First-principles data

RbKMnF4 (I4mm) by PBEsol+U → mean electron mass 0.50 electron masses
PbO (Cmc2₁, no. 36), same cell size and shape as SnO by LDA → mean electron mass 0.26 electron masses
Cd2ZnTe3 (I-4m2) by GGA-PBEsol → mean electron mass 0.06 electron masses
cubic CaSnO₃ by RPBE → mean electron mass 0.16 electron masses
Si₂GeO₆ (C2, no. 5), ε_biax = +0.75% in the (001) plane by revPBE+D3(BJ) → mean electron mass 0.56 electron masses
C₅SiN₈ (I4̄, no. 82) by GGA-PBE → mean electron mass 0.74 electron masses
MgO (P4/mmm) by optB88-vdW → mean electron mass 0.36 electron masses
kalsilite KAlSiO₄ (P31c, no. 159), ε_biax = -1% in the (0001) plane by GLLB-SC → mean electron mass 0.54 electron masses
CuAlCl₄ (P2/m, no. 10), uniaxial [100] strain of +1.2% by LDA → mean electron mass 0.43 electron masses
ordered MoSe₁.₇₅Te₀.₂₅ (Cm, no. 8), +2% uniaxial deformation along [001], cell otherwise fixed by GFN1-xTB (tight binding) → mean electron mass 0.82 electron masses
Pb₂HfSnO₆ (P4mm, no. 99) by r²SCAN → mean electron mass 0.35 electron masses
ordered ZnSe₀.₅Te₀.₅ (P3m1, no. 156), uniaxial [0001] strain of -1.2% by r²SCAN → mean electron mass 0.13 electron masses
ZnCdIn4Se8 (C2), +1% uniaxial strain along [001], other dimensions held by GGA-PBEsol → mean electron mass 0.10 electron masses
BaSnS₂ (P2₁/c, no. 14) by GGA-PBEsol (remark: doubtful) → mean electron mass 0.34 electron masses
ordered Na₀.₅Li₀.₅NbO₃ (R3, no. 146) by vdW-DF-C09 → mean electron mass 1.51 electron masses
YSc₂InN₄ (R3m, no. 160) by GGA-PBE → mean electron mass 0.42 electron masses
ordered Cd₀.₅Zn₀.₅SiS₃ (R3, no. 146), [112̄0]–[11̄00] shear strain: +2.25% by GGA-PBEsol → mean electron mass 0.56 electron masses
MgZn₂O₃ (Imm2, no. 44), uniaxial [010] strain of +1% by GGA-PBE → mean electron mass 0.22 electron masses
Ge₂N₂O (Imm2, no. 44), uniaxial [010] strain of +1.5% by PBE+D3 → mean electron mass 0.34 electron masses
ordered TiSn₀.₅Ge₀.₅O₄ (Cmm2, no. 35), same cell size and shape as Si₂SnGeO₈ by TPSS → mean electron mass 1.16 electron masses
CaZn₂S₂Te (Imm2, no. 44) by r2SCAN+D3(BJ) → mean electron mass 0.23 electron masses
3C-SiC, ε_biax = +0.5% in the (001) plane by GFN1-xTB (tight binding) → mean electron mass 0.43 electron masses [expt.: unstrained SiC (3C, F-43m): electron mass = 0.32 m_e (conductivity)]
ordered Hf₀.₅Ti₀.₅O₂ (Pmc2₁, no. 26), (100) plane strained biaxially by +1.5%, remaining dimensions unchanged by GGA-PBEsol → mean electron mass 1.29 electron masses
GaAl4P5 (Imm2), +1% uniaxial strain along [010], other dimensions held by r²SCAN (remark: doubtful) → mean electron mass 0.34 electron masses